Simulation summary

| Compound | Method | Calculated smallest direct gap [eV] | measured |
|---|---|---|---|
| skutterudite CoSb3 | HSE06 | 0.650 | band gap 0.2 eV (skutterudite, approximate value) |